Simulation summary

TiC in Fm-3m, Ge migration by the vacancy mechanism, on C's site, paired with a vacancy of C / RPBE on r2SCAN geometries (remark: not checked against measurements; activation energies built on it missed their lab check) / migration energy for three-dimensional diffusion 2.33 eV / highest saddle-point energy for solute jumps, relative to the most stable solute–vacancy pair 1.93 eV